DFT results

calcium lanthanum tantalum oxide Ca2LaTaO6 [C2/m]; DFT (r2SCAN); average electron effective mass: 0.89 m_0